PBEsol ΔSCF on HSE06+D3(BJ) geometries gives an O atom (bonded to 3 Hf at 1.96 to 2.19 Å; 2.3 Å from the defect's centre; 1.7 Å into the amorphous HfO2 from the interface) at an O vacancy (charge +2; 2.1 Å into the amorphous HfO2 from the interface) in a stack of monolayer MoS2 capped with amorphous HfO2 (remark: atoms' shifts narrowly missed their lab check; one small model of the interface) an O 1s core-level shift relative to the same atom in the defect-free structure of 0.99 eV, an initial-state term of ΔEB(O 1s) relative to the same atom in the defect-free model of 0.99 eV and a final-state term of ΔEB(O 1s) relative to the same atom in the defect-free model of 0.00 eV. ωB97X-D3(BJ) predicts that the transition state of the gas-phase ligand exchange WF6 + BCl3 → WClF5 + BCl2F (singlet path, step 2 of 2) has a r(B–F) for the bond made in the reaction of 1.41 Å and a Mayer bond order for the boron–fluorine bond established in the course of the reaction of 0.88. r²SCAN+rVV10 predicts that the 5-cation-layer free-standing R3 HfO2(111) slab (indexed on a 5.1 × 5.1 × 5.1 Å cell, at -1.5% biaxial strain, bare, faces named by its polarization as cut) (remark: not checked against measurements; the film left that phase as it relaxed, and what it became depends on the search) has an average bond length of 3-fold coordinated O at the negative polar surface of 2.19 Å, a mean Bader charge on O atoms coordinated to 3 cations on the negatively poled surface of -1.34 e, an average bond length of 4-fold coordinated O at the negative polar surface of 2.18 Å and a mean Bader charge on O atoms coordinated to 4 cations on the negatively poled surface of -1.34 e. r²SCAN with spin–orbit coupling gives Re3B in Cmcm (remark: not checked against measurements; the phonons aren't converged; the lattice has imaginary phonons at 295 K in one or more functionals) a product of bulk resistivity and electron mean free path for current along a, with constant mean free path of 7.63 ×10⁻¹⁶ Ω m², a product of bulk resistivity and electron mean free path for current along b, with constant mean free path of 19.2 ×10⁻¹⁶ Ω m², a ρλ along the c axis at constant λ of 9.30 ×10⁻¹⁶ Ω m² and a ρλ averaged over directions at constant λ of 10.3 ×10⁻¹⁶ Ω m².